Calculated properties

Calculations on an As dangling bond (backed by one Al, one Ga and one In) with added Br near the interface of Al₂O₃ on As-terminated In₀.₅Ga₀.₅As(001) (0.8 Å into the In0.5Ga0.5As from interface 2, the lower As-terminated (001) face of In0.5Ga0.5As against Al2O3) with HISS (remark: one site in one model; the defect moves or rebonds away from this site; the site was built around H, so may be tight; a lower structure may be missing; the passivant doesn't stay bonded at the defect; not checked against measurements) yield a passivation reaction energy (negative if exothermic) exchanging atoms with Br2 molecules (Fermi level at mid-gap of In0.5Ga0.5As) of -1.36 eV and a passivation reaction energy (negative if exothermic) from HBr, releasing 1/2 H2 (Fermi level at mid-gap of In0.5Ga0.5As) of -0.79 eV.